Calculated properties

Within DFT (r2SCAN), ordered Ta0.5Nb0.5C (space group C2/m, No. 12) is found to have an a of 10.49 angstrom, a lattice parameter b of 3.167 angstrom, a c-axis length of 8.938 angstrom, a mass per unit volume of 11.04 g/cm3, a mean distance to the closest neighbouring atom of 2.218 angstrom and an angle β between the conventional lattice vectors a and c of 115.2 deg.

Within DFT (r2SCAN), Pd7Hf (space group Fm-3m, No. 225) is found to have an a of 7.898 angstrom, a mass per unit volume of 12.45 g/cm3, a mean distance to the closest neighbouring atom of 2.792 angstrom, a distance from hafnium to the closest atom in its first coordination shell of 2.792 angstrom and a distance from hafnium to the furthest atom in its first coordination sphere of 2.792 angstrom.

Within DFT (r2SCAN), Ga2Ba3Ge2 (space group Immm, No. 71) (under biaxial strain of -2.4% in the (001) plane) is found to have an a of 4.231 angstrom, a lattice parameter b of 4.964 angstrom, a c-axis length of 20.13 angstrom, a mass per unit volume of 5.472 g/cm3, a mean distance to the closest neighbouring atom of 2.915 angstrom and a distance from germanium to the closest atom in its first coordination shell of 2.547 angstrom.

Within DFT (r2SCAN), TaNbMn2Ni4 (space group P4/mmm) (+1% uniaxial strain along [001]) is found to have an a of 3.672 angstrom, a c-axis length of 7.572 angstrom, a mass per unit volume of 10.06 g/cm3, a mean distance to the closest neighbouring atom of 2.596 angstrom, a distance from nickel to the closest atom in its first coordination shell of 2.596 angstrom and a distance from nickel to the furthest atom in its first coordination sphere of 2.646 angstrom.

Within DFT (r2SCAN), AlIr6Zr (space group P4/mmm, No. 123) (ε_[001] = +2%, uniaxial) is found to have an a of 3.890 angstrom, a c-axis length of 7.852 angstrom, a mass per unit volume of 17.77 g/cm3, a mean distance to the closest neighbouring atom of 2.719 angstrom, a distance from iridium to the closest atom in its first coordination shell of 2.709 angstrom and a distance from iridium to the furthest atom in its first coordination sphere of 2.819 angstrom.

IrYGe2 (space group Cmcm, No. 63) (9 GPa) was studied in DFT (r2SCAN), where its a equals 4.020 angstrom, its lattice parameter b equals 16.77 angstrom, its c-axis length equals 4.304 angstrom, its mass per unit volume equals 9.759 g/cm3, its mean distance to the closest neighbouring atom equals 2.548 angstrom and its distance from yttrium to the closest atom in its first coordination shell equals 3.075 angstrom.

Within DFT-PBEsol, Zn5STe4 (space group Imm2) is found to have an a of 4.197 angstrom, a lattice parameter b of 21.01 angstrom, a c-axis length of 5.897 angstrom, a mass per unit volume of 5.553 g/cm3 and a mean distance to the closest neighbouring atom of 2.509 angstrom.

Within DFT (r2SCAN), CrRu2 (space group C2/m) (-2.4% biaxial strain in the (001) plane) is found to have an a of 9.371 angstrom, a lattice parameter b of 2.605 angstrom, a c-axis length of 6.348 angstrom, a mass per unit volume of 11.22 g/cm3, a mean distance to the closest neighbouring atom of 2.532 angstrom and a distance from ruthenium to the closest atom in its first coordination shell of 2.518 angstrom.

Within DFT-PBEsol, Pd5Mn (space group Amm2, No. 38) (ε_[100] = -1.5%, uniaxial) is found to have an a of 4.403 angstrom, a lattice parameter b of 8.224 angstrom, a c-axis length of 4.763 angstrom, a mass per unit volume of 11.30 g/cm3, a mean distance to the closest neighbouring atom of 2.708 angstrom and a distance from palladium to the closest atom in its first coordination shell of 2.704 angstrom.

C2Cl4N3P (space group Cmcm, No. 63) (2 GPa) was studied in r2SCAN+D3(BJ), where its a equals 6.636 angstrom, its lattice parameter b equals 12.56 angstrom, its c-axis length equals 8.301 angstrom, its mass per unit volume equals 2.293 g/cm3, its mean distance to the closest neighbouring atom equals 1.556 angstrom and its distance from chlorine to the closest atom in its first coordination shell equals 1.736 angstrom.

AlInZn4O7 (space group P6_3/mmc, No. 194) was studied in DFT (r2SCAN), where its a equals 3.250 angstrom, its c-axis length equals 32.82 angstrom, its mass per unit volume equals 5.699 g/cm3, its mean distance to the closest neighbouring atom equals 1.955 angstrom, its distance from zinc to the closest atom in its first coordination shell equals 1.961 angstrom and its distance from zinc to the furthest atom in its first coordination sphere equals 1.986 angstrom. In the lab, it shows a = 3.277, c = 32.72 Å ((1,4)-type).

MoRu5 (space group Cmmm) (-2% biaxial strain in the (001) plane) was studied in DFT (r2SCAN), where its a equals 3.736 angstrom, its lattice parameter b equals 11.28 angstrom, its c-axis length equals 3.896 angstrom, its mass per unit volume equals 12.16 g/cm3, its mean distance to the closest neighbouring atom equals 2.636 angstrom and its distance from ruthenium to the closest atom in its first coordination shell equals 2.620 angstrom.

Pb3CdSSe3 (space group Imm2) (-1% uniaxial strain along [100]) was studied in r2SCAN+rVV10, where its a equals 4.062 angstrom, its lattice parameter b equals 8.600 angstrom, its c-axis length equals 12.25 angstrom, its mass per unit volume equals 7.786 g/cm3, its mean distance to the closest neighbouring atom equals 2.776 angstrom and its distance from sulfur to the closest atom in its first coordination shell equals 2.694 angstrom.

tetragonal rutile VO2 (ε_[110] = +1.5%, uniaxial) was studied in DFT (r2SCAN), where its a equals 4.580 angstrom, its c-axis length equals 2.823 angstrom, its mass per unit volume equals 4.651 g/cm3, its mean distance to the closest neighbouring atom equals 1.914 angstrom, its distance from oxygen to the closest atom in its first coordination shell equals 1.909 angstrom and its distance from oxygen to the furthest atom in its first coordination sphere equals 1.962 angstrom. Experimentally, unstrained VO2 (rutile type, P42/mnm) has a = 4.55, c = 2.87 Å. Experimentally, unstrained VO2 (tetragonal, P42/mnm) has a density of 4.65 g/cm³ (theoretical density).

Within hybrid DFT (HSE06), Te (space group R-3, No. 148) (0.5 GPa) is found to have an a of 12.23 angstrom, a c-axis length of 4.948 angstrom, a mass per unit volume of 5.946 g/cm3, a mean distance to the closest neighbouring atom of 2.793 angstrom, a distance from tellurium to the closest atom in its first coordination shell of 2.793 angstrom and a distance from tellurium to the furthest atom in its first coordination sphere of 3.555 angstrom. When Te (hexagonal-rhombohedral, P3121) at ambient pressure is measured, the density is 6.25 g/cm³.

ordered Mg0.4Zn0.6Se0.6Te0.4 (space group R3m, No. 160) (1 GPa) was studied in DFT (r2SCAN), where its a equals 4.186 angstrom, its c-axis length equals 51.56 angstrom, its mass per unit volume equals 4.692 g/cm3, its mean distance to the closest neighbouring atom equals 2.536 angstrom and its average Mg-site bond length (4 nearest neighbors) equals 2.604 angstrom.